With PBEsol, we obtain for Cu5In (C2/m, #12) a density of 9.299 g/cm3, an avg. NN distance rNN of 2.564 Å, a unit-cell edge length a of 4.524 Å, a b lattice parameter of 8.015 Å, a cell length c of 4.485 Å and a ∠(a, c) of the conventional cell of 108.2 deg. With r²SCAN+D3(BJ)-ATM, we obtain for Hg2Mg3S3Te2 (R3m) an average volume per atom of 27.4 Å³ per atom. Calculations on Ba3PtAu2As3 (R32, #155) with PBEsol (remark: without LO-TO splitting) yield a top zone-centre optical mode of 208 cm⁻¹. Calculations on AlGa3As2Sb2 (C2) with MACE-MPA-0 (machine-learned potential) yield a polycrystalline longitudinal sound velocity of 4.309 km s⁻¹, a S-wave velocity of the polycrystalline material of 2.407 km s⁻¹ and a Debye temperature from elastic constants of 267.5 K. With LDA, we obtain for NiGe2 (Pnnm) (remark: doubtful: it includes the strain energy of another functional's geometry) a formation energy of -0.20 eV/atom. With WC, we obtain for MgHgO2 (R-3m) (at 16 GPa) a computed lowest direct bandgap of 2.103 eV. Calculations on Ti3CuAl2 (P4/mmm, #123) with MACE-MPA-0 (machine-learned potential) (remark: without LO-TO splitting) yield a top zone-centre optical mode of 302 cm⁻¹. With r²SCAN, we obtain for SnGe (P3m1) (+0.75% biaxial strain in the (11-20) plane) an average volume per atom of 29.1 Å³ per atom. Calculations on TiMoSi2C4 (P3m1, #156) (4 GPa) with optB88-vdW yield an average volume per atom of 11.6 Å³ per atom. With MACE-MPA-0 (machine-learned potential), we obtain for TaNbAs4 (Cm) (+1.5% uniaxial strain along [001]) a lowest zone-center optical phonon frequency (negative if imaginary) of 116.3 cm⁻¹. With DD-r²SCANH+SOC, we obtain for K2SnBrI3 (Immm, #71) a computed lowest direct bandgap of 1.366 eV. With rSCAN, we obtain for KNa2P (Fm-3m, #225) an average volume per atom of 23.1 Å³ per atom. Calculations on half-Heusler ScPdSb with PBEsol on HSE06 bands with spin–orbit coupling yield an orientation-averaged electron mobility at 300 K of 95.30 cm²/(V s), an electron mobility μn (avg. in strained plane, T = 300 K) of 95.30 cm²/(V s), a μn (300 K, normal to strain plane) of 95.31 cm²/(V s), a p-type carrier mobility at 300 K (orientational average) of 617.1 cm²/(V s), a μh (strain-plane average, 300 K) of 617.1 cm²/(V s) and a hole drift mobility perpendicular to the plane of strain (T = 300 K) of 617.1 cm²/(V s). With PBEsol, we obtain for LiCNS (R3m, #160) a static dielectric constant ε0 of 4.1. With SevenNet-l3i5 (machine-learned potential), we obtain for TaV2MoO6 (R3, #146) (2.5 GPa) a lowest zone-center optical phonon frequency (negative if imaginary) of 136.9 cm⁻¹. With PET-OMat-S (machine-learned potential), we obtain for Sn3SSeTe (P3m1, #156) (remark: without LO-TO splitting) a top zone-centre optical mode of 188 cm⁻¹.